First-principles data

Within RPBE//rev-vdW-DF2, the elementary step AlHF2* → AlF2* + H* at the Al/Co-terminated (110) surface of CoAl is found to have a forward barrier Ea,fwd, referenced to the adsorbed reactant of 0.02 eV and a transition-state energy referenced to the vapour-phase reactant of -2.05 eV.
Within ωB97M-V//PBE0-D3(BJ), the gas-phase reaction MgCp(NHMe) → MgCp + NHMe (remark: not checked against measurements) is found to have a bond dissociation enthalpy at 298 K of 315.1 kJ/mol, a G(products) − G(reactants) at 298 K and 1 bar of 272 kJ/mol, a G(products) − G(reactants) at 500 K and 1 bar of 241 kJ/mol and a G(products) − G(reactants) at 700 K and 1 bar of 210 kJ/mol.
Within PBEsol ΔSCF on r2SCAN+rVV10 geometries, an F atom (in CHF2; bonded to C; one of 2 alike) of reacted CF2 (turned into CHF2 (with H from the slab, on Si)) on Si-terminated (0001) surface of 4H-SiC with one hydrogen atom adsorbed on each terminal Si (surface coverage 1.02 nm⁻²) (remark: other products may be lower) is found to have a F 1s binding energy (referenced to the vacuum level of the adsorbate-free surface, calibrated to one measured line) of 691.59 eV.
Substitutional As on the O site in ordered Hf0.5Zr0.5O2 (space group P21) (ordered alloy, substitution at a 2a site surrounded by 2 zirconium, 1 hafnium and 1 oxygen atoms on average 2.21 Å away, atoms exchanged with the pure elemental phases) was studied in DFT-HSE06 (remark: not checked against measurements), where its formation energy with the Fermi level at midgap equals 8.82 eV, its equilibrium charge state for a mid-gap Fermi level equals 1 e, its defect formation energy at the valence band maximum (q = +5) equals -3.96 eV, its defect formation energy at the valence band maximum (q = +3) equals 0.63 eV, its defect formation energy at the valence band maximum (q = +1) equals 5.95 eV and its defect formation energy at the valence band maximum (q = 0) equals 9.25 eV.
Within r2SCAN+rVV10, a Si atom (bonded to O and 3 C) of intact adsorbed SiMe3(OEt) on amorphous Al2O3 with a surface OH density of 7.2 nm⁻² (surface coverage 0.90 nm⁻²) (remark: one small patch, and a learned potential made the glass; the surface is metastable, as it has a lower form) is found to have a d_Si-O of 1.74 Å, a d_Si-C of 1.86 Å and a height relative to the topmost heavy atom of the surface before adsorption of 1.4 Å.
Within optB88-vdW//r2SCAN+rVV10, bis(cyclopentadienyl)ruthenium adsorbed on a full inhibitor layer of butylphosphonic acid (bound by BuPO3H2 → PC4H10O3* + ½ H2; 5.6 per nm²), less one molecule per cell, on bare (100) face of TiN (1.78 nm² supercell) (remark: not checked against measurements) is found to have a molecular E_ads, negative for exothermic adsorption of -0.84 eV.
Within DFT-r2SCAN, Si vacancy in PdSi (space group Pnma) (remark: this method missed its lab check on diffusion in compounds) is found to have an effective energy of formation of the defect at 300 °C, stoichiometric crystal of 0.81 eV.
a single Li impurity atom in glassy SiO2 with 1 OH group to 6 Si (EF halfway between the valence and conduction band edges) was studied in r2SCAN+rVV10 on r2SCAN geometries (remark: not checked against measurements; the glass is a bond-switching model), where its most stable charge state equals 1 e.
C at the coincidence boundary between Rh (111) and TiN (001) (solute coverage 1 atom per 1.00 nm², 16:11 coincidence cell, 4.3° rotation, TiN strained 2.4% and -0.8%) was studied in DFT-r2SCAN (remark: not checked against measurements; an idealized interface, with no sites tried inside the TiN; the host has moments that may be an artifact), where its interstitial-solute segregation energy to the TiN fracture surface from bulk rhodium (negative for favorable segregation) equals 1.33 eV.
Within DFT-r2SCAN, a Ga atom (bonded to 5 O; to 4 O without the defect; 3.59 Å from the defect) at interstitial H (charge -1; as H on metal; nearest metals In at 1.9 Å, In at 1.9 Å, Ga at 3.2 Å, Ga at 3.2 Å and Zn at 3.3 Å) in reduced-density amorphous InGaZnO4 (ρ = 4.75 g cm⁻³) (remark: such values missed their lab check; a learned potential made the glass; usually not the lowest form at this charge; includes a lasting rearrangement of the glass) is found to have a nuclear quadrupole coupling constant C_Q of ⁷¹Ga of 11.3 MHz and an electric-field-gradient (EFG) asymmetry η of 0.76.
Within transition-state theory on optB88-vdW//r2SCAN+rVV10 (no better than guessing on published processes), the initial uptake of MoCl5 after the inhibitor dichlorodimethylsilane (100 Pa; a full layer wherever it stays) on uncovered W(110) vs. NH2/NH-terminated amorphous Si3N4 (4.3 and 4.3 per nm² respectively) (gas-phase precursor at a pressure of 10 Pa) (remark: r2SCAN+rVV10 missed its lab check on sticking probabilities; first steps on ideal surfaces, not a film's selectivity; one patch of a glass that a learned potential made; the slab has a lower form; this approach missed its lab check on selectivity; uptake on Si3N4 is rough; uptake on W(110) may be too high) is found to have a log10(R_W(110)/R_Si3N4) for uptake at 250 °C of 9.4, a log10(R_W(110)/R_Si3N4) for uptake at 400 °C of 8.7 and a log10(R_W(110)/R_Si3N4) for uptake at 550 °C of 8.1.
CH2NH* dissociation to CH2N* + H* at the (111) surface of iridium was studied in RPBE//rev-vdW-DF2 (remark: not checked against measurements), where its energy of reaction with all species adsorbed separately equals 0.05 eV.
P2Pd15 (space group R-3) (relaxed using the r2SCAN functional) was studied in r2SCAN with spin–orbit coupling + Boltzmann transport with a constant mean free path (remark: not checked against measurements), where its transverse orbital magnetoresistance ratio averaged over three axes for field times mean free path of 100 T nm equals 3.9 %, its transverse orbital magnetoresistance ratio averaged over three axes for field times mean free path of 1000 T nm equals 84 %, its ordinary (orbital) longitudinal magnetoresistance averaged over three axes at a field–mean-free-path product of 100 T nm equals 2.2 % and its ordinary (orbital) longitudinal magnetoresistance averaged over three axes at a field–mean-free-path product of 1000 T nm equals 35 %.
Within binary-encounter-Bethe (BEB) theory on Hartree-Fock orbitals with an ωB97M-V threshold, gaseous RuCpCl (name: chloro(cyclopentadienyl)ruthenium) (remark: not checked against measurements; Hartree-Fock's electronic state may differ from DFT's) is found to have a σ_ion (total, electron impact, 8 eV) of 0.00856 Å², a σ_ion (total, electron impact, 10 eV) of 0.367 Å², a σ_ion (total, electron impact, 12 eV) of 1.26 Å², a σ_ion (total, electron impact, 15 eV) of 3.43 Å², a σ_ion (total, electron impact, 20 eV) of 7.33 Å² and a σ_ion (total, electron impact, 30 eV) of 12.9 Å².
Within r2SCAN+rVV10, polar orthorhombic (Pca21) Hf0.5Zr0.5O2 with Lu on 6.25% of the cation sites and compensating vacancies on 1.56% of the O sites ((111) film at 0% biaxial strain, one quasi-random Hf15Zr15Lu2O63 cell) is found to have an effective coordination of Lu atoms of 6.3, an average bond length lav of Lu of 2.217 Å, an effective coordination of Hf atoms of 6.7, an average bond length lav of Hf of 2.131 Å, an effective coordination of Zr atoms of 6.6 and an average bond length lav of Zr of 2.142 Å.
Within DFT-PBEsol, GaN (space group P63mc) (B4 structure, fully relaxed (pure) shear in the (11-22)[-1-123] system) is found to have a τ_true at shear strain γ = 1.4% of 1.68 GPa, a τ_true at shear strain γ = 3.5% of 4.16 GPa, a τ_true at shear strain γ = 7% of 8.07 GPa, a τ_true at shear strain γ = 10.5% of 11.6 GPa, a τ_true at shear strain γ = 14% of 14.6 GPa and a τ_true at shear strain γ = 17.5% of 17.0 GPa.
Within ωB97M-V//ωB97X-D3(BJ), the gas-phase dissociative ionization e⁻ + In(tBu)3 → In(tBu)2 + tBu⁺ + 2 e⁻ (remark: not checked against measurements) is found to have a minimum energy thermochemically required for the reaction at 0 K of 8.73 eV.
A C atom (in C2H4O2; bonded to 3 H and C) of reacted acetic acid (inserted into a surface Si-Si bond) on Si(100)-(2×1), with one F on each dimer atom (coverage 0.85 per nm²) was studied in HSE06 ΔSCF on r2SCAN+rVV10 geometries (remark: not checked against measurements; other products may be lower), where its ΔBE(C 1s) vs. C bonded to 3 H and C in AcOH(g) equals -0.55 eV.
the gas-phase dipolar dissociation e⁻ + MnCl → Mn⁺ + Cl⁻ + e⁻ was studied in ωB97M-V//ωB97X-D3(BJ) (remark: not checked against measurements), where its minimum energy thermochemically required for the reaction at 0 K equals 7.31 eV.
MoO2Cl2 adsorbed on hydroxylated m-HfO2(-111), 2.3 terminal + 2.3 bridging OH nm⁻² (adsorbed as the whole molecule, 0.76 per square nanometre) was studied in r2SCAN+rVV10 (remark: not checked against measurements), where its adsorption energy E_ads (negative = exothermic) equals -2.41 eV.
oxygen vacancy in amorphous mixed In–Ga oxide, metal ratio In:Ga = 1:2 (realization no. 8 of the 180-atom cell, electron chemical potential at the CBM, atomic reference ½O2) was studied in HISS (remark: a learned potential made the glass; not checked against measurements; corrected for the glass's own relaxation; a lower path may be missing), where its formation energy of the most stable site plus percolation barrier for migration, charge +2 equals 5.03 eV.
Within r2SCAN with spin–orbit coupling, InLa2Ni2 (space group P4/mbm) (relaxed using the r2SCAN functional) is found to have a ρλ along the a axis at constant λ of 18.6 ×10⁻¹⁶ Ω m², a product of bulk resistivity and electron mean free path for current along c, with constant mean free path of 13.1 ×10⁻¹⁶ Ω m² and a resistivity times electron mean free path (same λ for all states, from the directional mean of the conductivity) of 16.3 ×10⁻¹⁶ Ω m².
Al at the coincidence interface of Mo(110) with N-terminated TiN(111) (one solute atom per 0.98 nm², matched at 14:13 surface cells, rotated by 0.8°, TiN strained by 0.2% and -2.7%) was studied in RPBE (remark: the same calculation in r2SCAN missed its lab check; an idealized interface, with no sites tried inside the TiN; the fracture surfaces are metastable), where its Rice-Wang strengthening energy per solute atom (positive = strengthening, negative = embrittling), solute remaining on the Mo surface equals -0.88 eV.
the gas-phase reaction Al(CH3CH(CH3)O)(CH3)2 + cyclo[CH2SiH2CH2SiH2] → Al(CH2SiH2CH2SiH2CH3)(CH3CH(CH3)O)(CH3) (second reactant: a molecular model of a carbosilane ring of two Si; surface modeled: a low-k organosilicate) was studied in ωB97M-V//ωB97X-D3(BJ) (remark: not checked against measurements; the new group bends back onto the metal, which a surface may not allow), where its molar reaction enthalpy ΔrH at T = 298 K equals -116.4 kJ/mol, its Gibbs free energy change for the reaction at 100 °C and 1 bar equals -43.6 kJ/mol, its Gibbs free energy change for the reaction at 200 °C and 1 bar equals -24.3 kJ/mol, its Gibbs free energy change for the reaction at 300 °C and 1 bar equals -5.1 kJ/mol and its Gibbs free energy change for the reaction at 400 °C and 1 bar equals 13.9 kJ/mol.
Within LAK ΔSCF on r2SCAN geometries, amorphous In-Ga-Zn oxide (In:Ga:Zn = 10:1:1) (defect-free, quenched sample 2) (remark: such values missed their lab check; a learned potential made the glass) is found to have an avg. O 1s − In 3d BE separation shift (sample minus In2O3 crystal) of -0.14 eV, a change in mean [BE(O 1s) − BE(Ga 2p)] vs. crystalline β-Ga2O3 of -0.52 eV and an avg. O 1s − Zn 2p BE separation shift (sample minus ZnO crystal) of -0.64 eV.
Within r2SCAN+rVV10, single manganese adatom on suspended monolayer HfS2 (1T polytype) without defects (at the energy maximum along the penetration reaction coordinate) is found to have a perpendicular distance from the mid-plane of the sheet of 0.00 Å, a Bader partial charge of manganese of 0.72 e, a Hirshfeld atomic spin moment, Mn of 3.49 μ_B, a net spin magnetization of 3 μ_B, a shortest manganese–sulfur distance of 2.31 Å and a shortest manganese–hafnium distance of 2.54 Å.
P on In's site in zinc-blende InP (space group F-43m) (in its lowest form at each charge) was studied in DFT-HSE06, where its defect level E(+1/0) − Ev, hydrostatic strain with ΔV/V₀ = -1.5% equals 1.059 eV, its defect level E(+1/0) − Ev, hydrostatic strain with ΔV/V₀ = +1.5% equals 1.082 eV, its thermodynamic transition level +1/0 above the valence band edge for -2% biaxial strain on (001), in the most stable defect orientation equals 0.990 eV, its thermodynamic transition level +1/0 above the valence band edge for +2% biaxial strain on (001), in the most stable defect orientation equals 0.965 eV, its defect level E(+1/0) − Ev in the most stable orientation, uniaxially stressed along [110] to -1% strain equals 1.013 eV and its defect level E(+1/0) − Ev in the most stable orientation, uniaxially stressed along [110] to +1% strain equals 1.041 eV.
Within PBE0-D3(BJ)//ωB97X-D3(BJ), gaseous CHF2Br (name: bromodifluoromethane) is found to have a vertical ionization potential of 11.31 eV and an ionization energy (adiabatic) of 10.88 eV.
Within DFT-r2SCAN, wurtzite Al0.67Sc0.33N with B on 4.17% of the cation sites (stress-free, one quasi-random Al30Sc16B2N48 cell) (remark: not checked against measurements) is found to have an a of 3.266 Å and a lattice parameter c of 4.937 Å.
phenol adsorbed on β-Si3N4(0001) with 6.0 NH2 and 6.0 NH per nm² (adsorbed as the whole molecule, 0.67 per square nanometre) was studied in r2SCAN+rVV10, where its Q_Bader(adsorbate), net equals -0.08 e and its vacuum level shift ΔE_vac due to adsorption equals 0.49 eV.
gaseous GaH(NMe2)⁺ (singlet, cation of: (dimethylamido)hydridogallium) was studied in ωB97X-D3(BJ), where its ZPE equals 2.448 eV.
Within rev-vdW-DF2, a bilayer of GaSe-type In2SSe (Se-In-In-S from the bottom) on InSe in AbbA CbbC stacking (sites lettered from the bottom, anions in capitals, strained to a common lattice) (remark: not checked against measurements; sensitive to the choice of valence shells) is found to have an energy relative to AbbA BaaB stacking of -6.41 meV per unit cell and an interlayer spacing d (between the facing atomic planes) of 2.974 Å.